Calculations on F6 Ni1 Rh1 in #149 with LDA+U yield a density of states within about 0.2 eV of the Fermi level of 0.883 states/eV per atom, a spin polarisation near the Fermi level of -81.89 % and a largest spin moment on one atom of 1.822 μB.